Task: estimate the PET-MAD (a learned potential) result for a (20-21) grain boundary in Ru with O in hole 1 and O for its tight atom.
Answer: segregation energy per defect -1.22 eV, boundary energy -0.808 J/m² and excess volume 0.696 Å

Task: estimate the HSE06 with spin–orbit coupling result for C substituting for Ge in the amorphous Ti0.50(Si,Ge)0.50 contact film on Si0.5Ge0.5 (site 17 with 5 Ti, 1 Ge and 3 Si neighbors, wide sample 3).
Answer: segregation energy from the bulk -1.72 eV and shift of the electron barrier -0.00338 eV

Task: estimate the PET-MAD (a learned potential, unrelaxed) result for the S_Ge substitutional defect with 1 Ti, 2 Ge and 1 Si nearest neighbors at site 3 in plane 1 of Si0.5Ge0.5/a-Ti0.50(Si,Ge)0.50 interface sample 19.
Answer: segregation energy from the bulk -1.61 eV

Task: estimate the PET-MAD (a learned potential, grain ang: 18, relaxed ang: 13) result for a Σ5(210) grain boundary in Cu, second form, with S in hole 2.
Answer: segregation energy per defect -0.659 eV, boundary energy 0.693 J/m² and excess volume 0.769 Å

Task: estimate the PET-MAD (a learned potential) result for N hopping along Si²⁺-O-Si²⁺ at a Si(001)/SiO2 interface, model A (across 10: Si-O-Si 139°) with charge +1.
Answer: formation energy relative to the atom in crystalline Si and a host with the same charge 2.29 eV and migration barrier 0.405 eV

Task: estimate the PET-MAD (a learned potential) result for O/Al(1 ML)/Au(111) (ε = +3%).
Answer: O adsorption energy at 1/4 ML -5.51 eV, O adsorption energy from 1/4 to 1/2 ML -6.15 eV, O adsorption energy from 1/2 to 1 ML -6.83 eV and upright O vibration at 1/4 ML 400 cm⁻¹

Task: estimate the r2SCAN (VASP, free layers: 2, k points: 12, layers: 4, spin orbit: False) result for O adsorbed on an Ir/Ru/Ir(111) sandwich structure strained by -3.8%.
Answer: O adsorption energy at 1/4 ML -1.35 eV, O adsorption energy from 1/4 to 1/2 ML -0.945 eV, change in work function at 1/4 ML 0.34 eV and upright O vibration at 1/4 ML 534 cm⁻¹

Q: What does MP2 (PySCF) give for the BCl + H3Ge–Cl insertion reaction?
A: The binding energy of the complex is 8.96 kJ/mol, the insertion barrier is 33.59 kJ/mol and the reaction energy is -287.60 kJ/mol.

Q: What does PET-OMATPES (a learned potential) give for a Σ11(113) GB in Co with interstitial N (site 1) and substitutional Si (compressed site) in a 2× supercell?
A: The segregation energy per defect is -0.259 eV, the boundary energy is 0.188 J/m² and the excess volume is 0.805 Å.

Q: What does a tunnelling model on r2SCAN (VASP, relaxed) give for C for Si in plane 1 (site 3, with 2 Zr and 4 Si as neighbours) at a contact of amorphous Zr0.50Si0.50 on Si, sample 3?
A: The log10 of the contact resistivity in Ω cm² is -9.19.

Q: What does PET-MAD (a learned potential) give for a (10-15) grain boundary in Ru with its tight atom taken out, in a 2-fold cell?
A: The segregation energy per defect is -0.882 eV, the boundary energy is 1.98 J/m² and the excess volume is 0.272 Å.

Q: What does PET-MAD (a learned potential) give for O adsorbed on monolayer Be on Ir/Rh(111) under -2.5% strain?
A: The O adsorption energy at 1/4 ML is -6.32 eV, the O adsorption energy from 1/4 to 1/2 ML is -6.33 eV, the O adsorption energy from 1/2 to 1 ML is -5.83 eV and the upright O vibration at 1/4 ML is 523 cm⁻¹.

Q: What does PET-OMATPES (a learned potential) give for a Σ3 twist (110) grain boundary in Co, second form, with S in hole 1 and B in hole 2?
A: The segregation energy per defect is -1.51 eV, the boundary energy is -0.678 J/m² and the excess volume is 0.799 Å.

Q: What does r2SCAN (VASP, relaxed) give for P-doped a-Ti0.50(Si,Ge)0.50/Si0.5Ge0.5 contact sample 12 (dopant on Si site 2, plane 3, coordination: 2 Ge + 2 Si)?
A: The segregation energy from the bulk is -0.521 eV, the shift of the electron barrier is -0.821 eV and the volume added by the dopant is -0.314 Å³.

Q: What does r²SCAN give for the Σ7 (123) coincidence site lattice (CSL) boundary of iridium?
A: The boundary energy is 1.52 J/m², the excess volume is 0.293 Å and the specific resistance is 0.7359 fΩ m².

Task: estimate the PET-MAD (a learned potential) result for O adsorbed on monolayer Ti on Rh/Ir(111) under +3.5% strain.
Answer: O adsorption energy at 1/4 ML -6.61 eV, O adsorption energy from 1/4 to 1/2 ML -6.49 eV, O adsorption energy from 1/2 to 1 ML -6.00 eV and upright O vibration at 1/4 ML 532 cm⁻¹